Compound  Space group  Theory  Calculated bandgap energy [eV]
AlGaInB2Sb5  Cm  HSE  0.43